First-principles data

Within HISS, interstitial O near the SiO2/Si(111) interface (d = 6.2 Å from interface 1 into the a-SiO2, q = 0: bonded to 2 Si, q = -2: bonded to 2 Si, Fermi level at the valence-band maximum of Si, relative to O2 molecules) (remark: one site in one model; the defect moves or rebonds away from this site; not checked against measurements) is found to have a formation energy of the defect with charge q = 0 of 1.67 eV. the reaction Rh(CH2CHCHCH2)(Cp)* → Rh(CH2CHCHCH2)* + (Cp)* on Rh(111) precovered with 10.2 O per nm² (slab cell with a surface area of 1.57 nm²) was studied in harmonic transition-state theory on r2SCAN+rVV10//rev-vdW-DF2 (remark: the same calculation in rev-vdW-DF2 missed its lab check on clean surfaces' barriers; the saddle has no imaginary mode on a rigid slab; the slab's lower magnetic state isn't used; may be too fast, as any rise to the separated fragments isn't counted), where its log₁₀ of the reaction probability per gas-surface collision at 300 °C, without blocking by the layer equals 0.0.